{"compound": "gaseous Fe(CO)(NO)2", "system": "name: carbonyldinitrosyliron", "method": "G0W0@ωB97X-D3(BJ)//ωB97X-D3(BJ)", "remark": "not checked against measurements; spin-contaminated", "binding energy of occupied level 1, counted from the highest, with levels of like energy grouped [eV]": 8.2, "binding energy of occupied level 2, counted from the highest, with levels of like energy grouped [eV]": 8.6, "binding energy of occupied level 3, counted from the highest, with levels of like energy grouped [eV]": 8.7, "binding energy of occupied level 4, counted from the highest, with levels of like energy grouped [eV]": 9.0, "binding energy of occupied level 5, counted from the highest, with levels of like energy grouped [eV]": 9.4, "binding energy of occupied level 6, counted from the highest, with levels of like energy grouped [eV]": 9.7}
{"compound": "Al", "space_group": "#225", "system": "He at a vacancy trap site", "method": "r2SCAN", "remark": "not checked against measurements", "log10 of the vacancy-to-host-atom ratio at which half of the helium is trapped at 100 °C": -36.6, "log10 of the vacancy-to-host-atom ratio at which half of the helium is trapped at 400 °C": -20.1, "log10 of the vacancy-to-host-atom ratio at which half of the helium is trapped at 800 °C": -12.4}
{"compound": "amorphous Ta2O5", "system": "reaction Ta-O + CH3OH → Ta-OCH3 + H-O of one molecule with one Ta-O bond, at one 1.84 Å bond picked as typical, with the attacked Ta bonded to 6 O, and the leaving O to 2 Ta at an angle of 145° to the bond", "method": "r²SCAN+rVV10", "remark": "a learned potential made the glass; other bonds change too; rough, as the saddle's unstable mode wasn't resolved; the attacked bond doesn't fully break; includes a lasting rearrangement of the glass; a higher saddle may lie on the way; the search may have missed a lower form", "zero-point correction to E_TS, with the free gas and the empty glass as reference [eV]": 0.09}
{"compound": "isolated O atom on the clean (10-10) surface of wurtzite-phase ZnO", "method": "PBEsol", "remark": "the same calculation in r2SCAN+rVV10 missed its lab check on barriers; the search for paths was incomplete; a saddle lies slightly off the traced path; assumes that the spin changes freely along the path", "lowest hopping diffusion barrier [eV]": 0.845, "second-lowest directional hopping barrier for surface diffusion [eV]": 0.845}
{"compound": "an extra Cl atom in amorphous TiN", "system": "in one cell, at the highest saddle of the easiest endless path, with nearby atoms Ti 2.23, Ti 2.39, Ti 2.46, Ti 2.54, N 2.55, Ti 2.66, Ti 2.76 Å away, without zero-point energy", "method": "RPBE on rescaled r²SCAN geometries", "remark": "not checked against measurements; the glass itself settled at a site, which makes this unsure; a site's energy may be too low, if the glass itself settled; a most stable site has a host atom moved to another place, and a lower one may have been missed; one hop may have a higher saddle; the chain of hops may not join up in DFT; for H in metallic glasses such barriers are mostly above the measured ones; a learned potential made the glass", "diffusivity activation energy (E_a) [eV]": 4.30}
{"compound": "cubic ZnS", "system": "P substitutional on S, charge +3, atom: P with 2 S at 2.17 to 2.18 Å and 2 Zn at 2.35 to 2.47 Å, part of the defect", "method": "PBEsol ΔSCF on r²SCAN geometries", "remark": "such values missed their lab check, which had only other elements", "P 2p binding energy minus that of phosphorus substituting for sulfur in charge state -1 [eV]": 4.24}
{"compound": "amorphous Ga2O3", "system": "Ga atom (bonded to 5 O; to 4 O without the defect; 2.39 Å from the defect) at interstitial H (charge -1; as a hydroxyl; nearest metals Ga at 2.4 Å, Ga at 2.5 Å, Ga at 2.8 Å, Ga at 3.0 Å and Ga at 3.0 Å)", "method": "r2SCAN", "remark": "such values missed their lab check; a learned potential made the glass; metals trap two of the electrons; includes a lasting rearrangement of the glass", "⁷¹Ga quadrupole coupling C_Q (eQV_zz/h) [MHz]": 17.7, "EFG asymmetry parameter η": 0.43}
{"compound": "zinc-blende Si0.5Ge0.5", "space_group": "#216", "system": "Nb substitutional on Si, an ordered alloy, charge 0, spin 1/2, about D2d symmetry, nucleus: Si with 4 Ge at 2.40 Å, 3.95 Å from the atom with the most spin, mean of 4 alike", "method": "r²SCAN on HSE06 geometries", "net unpaired spin inside the atomic Voronoi polyhedron [electrons]": -0.002}